{"compound": "α-cristobalite SiO2(101) with 4.9 single silanols per nm²", "system": "band of the bend of CH bonded to two C and Hf (mixed with the C-C stretch of CH bonded to two C and Hf; skeletal bend at Hf bonded to six C and two O; the 4th highest in wavenumber of 7 such; one mode per cell) at the reacting site after the step O-H* + Hf(MeCp)2Me(OMe) → O-Hf(MeCp)Me(OMe)* + MeCpH, 1.6 nm² cell", "method": "DFT-PBEsol", "remark": "not checked against measurements; the product may have lower forms", "absolute IR intensity A per cell (E-field perpendicular to the surface) [km/mol]": 1.3}
{"compound": "Si0.5Ge0.5(100), with OH on each dimer's Si and H on its Ge, on alternate sides of the row", "system": "band of the Ge-H stretch of GeH bonded to Ge and two Si (one mode per cell) at the reacting site before the step O-H* + SiMe3(NMe2) → O-SiMe3* + HNMe2, 1.2 nm² cell", "method": "r²SCAN+rVV10", "remark": "not checked against measurements; one random arrangement of the alloy", "absolute IR intensity A per cell (E-field perpendicular to the surface) [km/mol]": 26}
{"compound": "amorphous InGaZnO4 with 6.9 OH per nm²", "system": "band of the rock of CH3 bonded to Al (the lower in wavenumber of 2 such; 2 modes per cell) at the reacting site after the step O-H* + AlMe3 → O-AlMe2* + CH4, 1.2 nm² cell", "method": "r²SCAN+rVV10", "remark": "not checked against measurements; one small patch, and a learned potential made the glass; the product may have lower forms", "absolute IR intensity A per cell (E-field perpendicular to the surface) [km/mol]": 6.2}
{"compound": "monoclinic HfO2(001) surface after amination, with 3.8 bridging NH2 per nm² and 3.8 bridging OH per nm²", "system": "band of the O-H stretch of hydrogen-bonded OH bonded to two Hf (one mode per cell) at the reacting site before the step N-H* + SiMe3(NMe2) → N-SiMe3* + HNMe2, A_cell = 1.1 nm²", "method": "rev-vdW-DF2", "remark": "not checked against measurements", "absolute IR intensity A per cell (E-field perpendicular to the surface) [km/mol]": 1.2}
{"compound": "pristine Ru(0001)", "system": "band of the antisymmetric C-H stretch of CH3 bonded to N (2 modes per cell) at the reacting site before the step SiMe3* → SiMe2* + Me* (earlier: SiMe3(NMe2) dissociates at its bond to NMe2), A_cell = 1.0 nm²", "method": "r²SCAN+rVV10", "remark": "not checked against measurements", "absolute IR intensity A per cell (E-field perpendicular to the surface) [km/mol]": 0.0}
{"compound": "adsorbate-free β-Si3N4(0001) surface", "system": "band of the symmetric C-H stretch of CH3 bonded to N (one mode per cell) at the reacting site after the step SiMe3(NMe2) → SiMe3* + NMe2*, A_cell = 1.5 nm²", "method": "r²SCAN+rVV10", "remark": "not checked against measurements; the product may have lower forms", "absolute IR intensity A per cell (E-field perpendicular to the surface) [km/mol]": 44}
{"compound": "hydroxylated alpha-Al2O3 (0001) carrying 15.3 × 10¹⁴ bridging OH/cm²", "system": "band of the O-H stretch of OH bonded to two Al (one mode per cell) at the reacting site before the step O-SiMe3* + Al2Me6 → O-Al2Me5* + SiMe4 (earlier: SiMe3(NMe2) binds at O-H and loses NMe2 as HNMe2), A_cell = 1.4 nm²", "method": "rev-vdW-DF2", "remark": "not checked against measurements", "absolute IR intensity A per cell (E-field perpendicular to the surface) [km/mol]": 20}
{"compound": "H/Si(001)-(2×1)", "system": "band of the Si-H stretch of SiH bonded to two Si and Sn (one mode per cell) at the reacting site after the step H* + H* → H2(g) (at neighbouring atoms of two dimers in one row (Si-H and Sn-H)), A_cell = 2.4 nm²", "method": "rev-vdW-DF2", "remark": "not checked against measurements; the product may have lower forms", "absolute IR intensity A per cell (E-field perpendicular to the surface) [km/mol]": 16}
{"compound": "pristine Ir(111)", "system": "band of the symmetric C-H stretch of CH2 bonded to C and Ir (mixed with the antisymmetric C-H stretch of CH3 bonded to C; one mode per cell) at the reacting site before the step ZnEt* → Zn* + Et* (earlier: ZnEt2 dissociates at its bond to Et), A_cell = 1.0 nm²", "method": "DFT-PBEsol", "remark": "not checked against measurements", "absolute IR intensity A per cell (E-field perpendicular to the surface) [km/mol]": 1.4}
{"compound": "hydroxylated hexagonal La2O3(0001), with 10.0 OH per nm²", "system": "band of the bend of OH bonded to two La (mixed with the bend of OH bonded to three La; one mode per cell) at the reacting site after the step O-H* + MoO2Cl2 → O-MoO2Cl* + HCl, 1.2 nm² cell", "method": "r²SCAN+rVV10", "remark": "not checked against measurements; one of several forms of this termination; the product may have lower forms; less sure, as it couples to atoms that were held", "absolute IR intensity A per cell (E-field perpendicular to the surface) [km/mol]": 0.8}
{"compound": "fully passivated Ge(100)-2×1 with one SH on each dimer atom along one side of the row and one H on each along the other", "system": "band of the skeletal bend at Mo bonded to Cl, two O and S (one mode per cell) at the reacting site after the step S-H* + MoO2Cl2 → S-MoO2Cl* + HCl, A_cell = 1.3 nm²", "method": "DFT-PBEsol", "remark": "not checked against measurements; the product may have lower forms; rough, from few k-points", "IR intensity per cell summed over both in-plane directions [km/mol]": 1.2}
{"compound": "pristine Mo(110)", "system": "band of the antisymmetric C-H stretch of CH3 bonded to three Mo (the lower in wavenumber of 2 such; one mode per cell) at the reacting site after the step NMe2* → NMe* + CH3* (earlier: NMe2 is adsorbed alone), A_cell = 1.1 nm²", "method": "rev-vdW-DF2", "remark": "not checked against measurements; the product may have lower forms", "absolute IR intensity A per cell (E-field perpendicular to the surface) [km/mol]": 0.0}
{"compound": "bare Rh(111)", "system": "band of the antisymmetric C-H stretch of CH3 bonded to Al and Rh (2 modes per cell) at the reacting site after the step AlMe3 → AlMe2* + Me*, 1.0 nm² cell", "method": "r²SCAN+rVV10", "remark": "not checked against measurements; the product may have lower forms", "absolute IR intensity A per cell (E-field perpendicular to the surface) [km/mol]": 1.6}